First-principles data

Q: What does RPBE give for the rearranged defect that replaces one Al with C in PtAl2 (platinum dialuminide) (Fm-3m) (remark: not checked against measurements)?
A: The formation energy relative to that of off-center C on Al's site is -0.98 eV.